First-principles data

r2SCAN run on Ta2Co3Au2 [R-3m], (0001) surface, 19.9 Å film (remark: doubtful: the cells may be in different spin or electronic states, so their differences needn't come from the stated change) finished: surface energy = 1.36 J/m2
LDA run on (001)-oriented MgHfSb surface [P4/nmm, tetragonal], 22.0 Å slab (remark: doubtful: it includes the strain energy of another functional's geometry) finished: surface energy = 0.71 J/m2
BLYP run on (110)-oriented MnFeCoPd surface [P4mm, tetragonal], 7.7 Å slab (remark: doubtful: it includes the strain energy of another functional's geometry) finished: surface energy = 1.26 J/m2
PBEsol run on Sr2Sc2Bi2S [I4/mmm], (100) surface, 9.7 Å film finished: surface energy = 0.69 J/m2
r2SCAN+D3(BJ) run on (100)-oriented SrZn2AlSi surface [I4mm, tetragonal], 8.5 Å slab finished: surface energy = 1.17 J/m2
PET-OMat-S (machine-learned potential) run on (110)-oriented Ta3Mo3C4 surface [P4mm, tetragonal], 8.8 Å slab finished: surface energy = 1.46 J/m2
HSE06 run on (11-20)-oriented Ru2CoNi3 surface [P3m1, trigonal], 5.2 Å slab (remark: doubtful: it includes the strain energy of another functional's geometry) finished: surface energy = 2.30 J/m2
HISS run on (110)-oriented LaAgZn2 surface [Fm-3m, cubic], 7.2 Å slab (remark: doubtful: it includes the strain energy of another functional's geometry) finished: surface energy = 0.89 J/m2
HSE12s run on (010)-oriented Pd2Au3Sn2 surface [C2/m, monoclinic], 8.7 Å slab (remark: doubtful: it includes the strain energy of another functional's geometry) finished: surface energy = 0.95 J/m2
r2SCAN run on (110)-oriented WPd2Ag surface [P4/mmm, tetragonal], 5.9 Å slab finished: surface energy = 1.95 J/m2
MACE-MPA-0 (machine-learned potential) run on (010)-oriented Pb3S2Se surface [P21/m, monoclinic], 6.0 Å slab finished: surface energy = 0.10 J/m2
HSE06 run on (010)-oriented Zr3C2O surface [C2/m, monoclinic], 14.7 Å slab (remark: doubtful: it includes the strain energy of another functional's geometry) finished: surface energy = 2.36 J/m2